DFT results

At the DFT-PBEsol level, the band of the symmetric Ru-C stretch of CH bonded to two C and Ru (one mode per cell) at the reacting site before the step O-Ru(C5H5)* + H2O → O-Ru(OH)* + CpH (earlier: RuCp2 binds at O-H and loses Cp as CpH) on (101)-oriented alpha-cristobalite SiO₂ with 4.9 Q3 Si-OH surface sites per nm² (1.6 nm² per periodic cell) (remark: not checked against measurements; less sure, as it couples to atoms that were held; rough, from few k-points) shows a total in-plane IR intensity per cell (both components added) of 6.5 km/mol.